Sr2CaF6 (P-3m1) by DFT-LDA => conduction-band effective mass 0.52 m0
ordered AlP0.75As0.25 (P-4m2, no. 115), phosphorus-site carbon (CP) (site 2 of 2), doped at 1 in 12, biaxially strained by +1.5% in the (001) plane by BLYP (remark: doubtful: it includes the strain energy of another functional's geometry) => substitutional energy 2.70 eV
In3AlNP3 (Amm2, no. 38), neutral vacancy on the indium sublattice (VIn) (next to 2 N and 2 P), 32 atoms per supercell, pure elements as reference by r2SCAN+rVV10 => E_f 4.63 eV
Sc2PbSnO6 (R3, no. 146), scandium-site manganese (MnSc) (site 1 of 2), 1 out of 6 by DFT (PBE) => total spin moment m_s of the cell 4 μB, largest atomic spin magnetic moment 3.507 μB